Relaxed structures from a DFT study of C on O's site next to Ga on Zr's site in ZrO2 (P21/c); on the O site with 3 Zr at a mean 2.09 Å

They can include metastable forms, forms that only their symmetry keeps from distorting, and reference structures, such as a clean host or a free molecule. Many lattices were held, and may come from another functional. Learned potentials proposed many of the starting structures, and made any amorphous part.

A supercell with the defect (1 C, 1 Ga, 95 O and 47 Zr atoms, net moment 1 μB), relaxed in HSE06:
144
Lattice="-4.2917 -10.4497 -5.2508 4.2917 -10.4497 5.2508 -11.1685 5.2249 5.2802" pbc="T T T"
Zr -3.392 -10.168 -3.702
O -4.964 -9.107 -2.709
O -4.493 -6.57 -2.505
O -4.509 -11.799 -2.435
O -2.588 -14.766 -1.835
O -7.777 -9.554 -1.82
O -2.611 -9.519 -1.843
O -2.599 -4.244 -1.837
Zr -6.064 -10.667 -1.482
Zr -6.091 -5.489 -1.537
Zr -3.801 -13.297 -1.069
Zr -8.984 -8.065 -1.082
Zr -3.823 -8.045 -1.08
O -2.099 -17.384 -0.786
O -7.261 -12.158 -0.766
O -2.113 -12.149 -0.771
O -7.266 -6.959 -0.776
O -12.437 -6.923 -0.772
O -2.125 -6.914 -0.773
O -0.166 -19.573 -0.055
O -5.377 -14.409 -0.098
O -0.226 -14.391 -0.121
O -10.543 -9.18 -0.107
O -5.384 -9.181 -0.095
O -0.237 -9.182 -0.134
O -10.524 -3.954 -0.102
O -5.394 -3.97 -0.139
O -0.222 -4.014 -0.09
O -10.092 -6.498 0.143
O -4.934 -6.495 0.123
O -4.931 -11.721 0.166
O 0.173 -1.364 0.21
O -3.073 -3.463 0.721
O -3.039 -13.967 0.809
O -8.206 -8.744 0.812
O -3.055 -8.734 0.802
O -13.303 -3.528 0.827
O -8.197 -3.505 0.815
Zr -1.317 -18.082 1.084
Zr -6.502 -12.848 1.128
Zr -1.334 -12.841 1.095
Zr -11.678 -7.619 1.11
Zr -6.497 -7.623 1.116
Zr -1.341 -7.616 1.107
Zr -11.633 -2.378 1.133
Zr -6.503 -2.374 1.123
Zr -1.377 -2.458 1.26
Zr -4.254 -15.46 1.546
Zr 0.926 -15.44 1.516
Zr -4.244 -10.235 1.55
Zr 0.891 -10.219 1.489
Zr -9.404 -5.007 1.54
Zr -4.247 -5.012 1.534
Zr 0.931 -5.013 1.516
Zr -4.235 0.226 1.54
Zr -9.401 -10.232 1.551
O -2.545 -16.583 1.842
O -2.517 -11.349 1.848
O -7.692 -6.126 1.842
O -2.532 -6.101 1.833
O -7.691 -0.886 1.843
O -7.689 -11.351 1.866
O -12.886 -6.136 1.868
O -2.556 -0.925 1.866
O -5.803 -14.325 2.528
O -0.673 -14.343 2.516
O -10.961 -9.112 2.523
O -5.808 -9.1 2.526
O -0.69 -9.124 2.492
O -10.961 -3.883 2.526
O -5.8 -3.881 2.502
O -5.812 1.344 2.515
O -0.626 -3.937 2.555
O -5.341 -6.557 2.728
O -5.352 -17.021 2.773
O -10.504 -11.818 2.767
O -5.355 -11.787 2.782
O -0.162 -11.814 2.763
O -10.528 -6.564 2.766
O -0.214 -6.583 2.757
O -10.514 -1.339 2.778
O -5.369 -1.339 2.761
O -8.628 -14.763 3.417
O -3.482 -14.785 3.435
O -8.634 -9.555 3.441
O -3.479 -9.566 3.439
O 1.623 -9.489 3.357
O -8.631 -4.327 3.429
O -3.449 -4.291 3.387
O -8.646 0.911 3.422
Zr -6.932 -15.895 3.747
Zr -1.761 -10.661 3.731
Zr -12.081 -5.451 3.741
Zr -1.765 -5.455 3.746
Zr -6.922 -5.444 3.73
Zr -6.932 -0.21 3.74
Zr -12.061 -10.672 3.754
Zr -6.926 -10.672 3.756
Zr -12.071 -0.218 3.77
Zr 0.366 -13.35 4.135
Zr -9.882 2.393 4.12
Zr -9.825 -13.301 4.199
Zr -4.672 -13.283 4.17
Zr -9.819 -8.055 4.173
Zr -4.681 -8.054 4.159
Zr 0.473 -8.049 4.159
Zr -9.832 -2.834 4.167
Zr -4.675 -2.832 4.173
O -8.118 -12.152 4.507
O -2.941 -12.173 4.472
O -8.114 -6.939 4.469
O -2.962 -6.947 4.454
O -8.122 -1.705 4.473
C 3.306 -11.816 4.624
O -1.088 -9.187 5.139
O -6.243 -3.951 5.144
O -6.238 -9.176 5.152
O -5.776 -6.482 5.314
O -10.929 -11.688 5.399
O -5.777 -11.717 5.401
O -0.594 -11.734 5.371
O -10.946 -6.493 5.392
O -0.638 -6.495 5.389
O -10.935 -1.301 5.407
O -5.789 -1.265 5.387
O 1.249 -8.741 6.047
O -9.062 -3.51 6.044
O -3.905 -3.515 6.04
O -9.062 1.701 6.048
O -9.061 -8.724 6.066
O -3.91 -8.724 6.053
Zr -7.332 -7.584 6.387
Zr -2.2 -7.617 6.364
Zr -7.351 -2.387 6.356
Zr -5.116 -10.211 6.792
Zr -5.104 -5.052 6.793
O -8.565 -11.35 7.132
O -8.533 -6.081 7.069
O -3.339 -6.083 7.068
O -8.54 -0.907 7.11
O -6.711 -9.141 7.778
O -6.711 -3.902 7.784
O -6.001 -6.666 7.857
Ga -7.892 -5.108 8.687
